DFT results

At the r²SCAN+rVV10 level, orthorhombic ScAlGe (Cmcm) shows a theoretical band gap of 0.00 eV.